DFT results

Compound; System; Functional; Remark; Initial-state shift in Hf 4f core-electron binding energy (ΔCEBE) from its perfect-crystal value, for a single atom 3.2 Å from the defect center [eV]; Initial-state shift in Hf 4f core-electron binding energy (ΔCEBE) from its perfect-crystal value, for a single atom 4.4 Å from the defect center [eV]
monoclinic HfO₂; Sn_Hf-Ta_Hf complex, charge state +1; DFT (r2SCAN); such values missed their lab check, which had only other elements; 0.33; 0.10